Calculated properties

When hydrogen atom adsorbed on the clean (10$\bar{1}$0) facet of GaN (surface coverage 1.01 /nm²) is calculated with r²SCAN+rVV10, the shortest bond from adsorbate H to surface N is 1.02 Å.